Σ3 (112)[1-10] symmetric tilt CSL boundary in CsCl-type NiAl with Al substituted by Ta, solute on the Al site 3.6 Å away from the interface plane, boundary area of 0.80 nm² per solute atom / r2SCAN (remark: not checked against measurements) / segregation energy from substitutional solution in the NiAl bulk (negative when the solute is bound): 0.00 eV